PBEsol run on NaBiTiSnO6 in R3 finished: bulk modulus = 142 GPa
PET-OMat-S (machine-learned potential) run on Co3Cu3Ni4 in P3m1, #156 finished: bulk modulus = 177 GPa
MACE-MPA-0 (machine-learned potential) run on CaCo4Si4Zr in C2/m, #12 finished: bulk modulus = 152 GPa
SevenNet-0+D3(BJ) (machine-learned potential) run on NiO2Rb2 in I4/mmm, #139 finished: bulk modulus = 25 GPa
LDA run on AsO6PbSb in P312, #149 finished: bulk modulus = 116 GPa
PET-OMAD-S (machine-learned potential) run on CdHgZn3S5 in R3m finished: bulk modulus = 67 GPa
SevenNet-0+D3(BJ) (machine-learned potential) run on LaSi2TaO8 in I-4m2 finished: bulk modulus = 191 GPa
MACE-MPA-0 (machine-learned potential) run on AgW4 in I4/mmm, #139 finished: bulk modulus = 222 GPa
GFN1-xTB (tight binding) run on ordered Sn0.3Si0.2Ge0.5 in R3m, #160 finished: bulk modulus = 66 GPa
PET-OMat-S+D3(BJ) (machine-learned potential) run on MgS3Se2Zn4 in R3m, #160 finished: bulk modulus = 66 GPa
PET-MAD-S 1.6 (machine-learned potential) run on Al5As3GaP3 in Cm, #8 finished: bulk modulus = 72 GPa
PET-OMat-S (machine-learned potential) run on ordered In0.75Ga0.25Te in P-1, #2 finished: bulk modulus = 33 GPa
r²SCAN run on Al3RuSc4 in Im-3m, #229 finished: bulk modulus = 100 GPa
PET-MAD-S 1.6 (machine-learned potential) run on ordered Rb0.5Na0.5F in P4/mmm, #123 finished: bulk modulus = 36 GPa
PET-OMAD-S (machine-learned potential) run on CaCu2Pt3 in Cmmm, #65 finished: bulk modulus = 145 GPa
PET-OMAD-S (machine-learned potential) run on AlInN3Sc in P3m1, #156 finished: bulk modulus = 210 GPa
PET-OMat-S (machine-learned potential) run on In5Al3Te8 in C2 finished: bulk modulus = 20 GPa
PET-OMat-S (machine-learned potential) run on ordered Si1.5Ge0.5C in Cc, #9 finished: bulk modulus = 146 GPa
PET-OMat-S (machine-learned potential) run on CrTe2Zn in R-3m, #166 (remark: not the ground state) finished: bulk modulus = 51 GPa
PBE run on AlInO3 in R3c, #161 finished: bulk modulus = 168 GPa
PET-OMAD-S (machine-learned potential) run on Mo2Ta2W in Fmmm, #69 finished: bulk modulus = 229 GPa
rVV10 run on rock-salt CdO finished: bulk modulus = 130 GPa [lab value: bulk modulus 148 GPa (monteponite, isothermal)]
MACE-MPA-0 (machine-learned potential) run on ordered Mg0.5Cd0.5O in P4/mmm, #123 finished: bulk modulus = 137 GPa
PBEsol run on C2MoTa in P-6m2, #187 finished: bulk modulus = 340 GPa
PET-MAD-S 1.6 (machine-learned potential) run on ordered W0.5Mo0.5N in P63/mmc, #194 finished: bulk modulus = 299 GPa
GFN1-xTB (tight binding) run on GeN8Si4Zr in Pm, #6 finished: bulk modulus = 126 GPa
GFN1-xTB (tight binding) run on Al3As3Ga2InP3 in Cm, #8 finished: bulk modulus = 62 GPa
SevenNet-0+D3(BJ) (machine-learned potential) run on AlIn5Sb6 in Cm, #8 finished: bulk modulus = 43 GPa
PBE run on AlIn3PAs3 in Pm finished: bulk modulus = 56 GPa
PET-MAD-S 1.6 (machine-learned potential) run on N4NbTa2V in P3m1, #156 finished: bulk modulus = 274 GPa
Stillinger-Weber (force field) run on Cd5S2SeTe2 in R3m finished: bulk modulus = 49 GPa
EAM (force field) run on Ag2Al5 in R-3m, #166 finished: bulk modulus = 87 GPa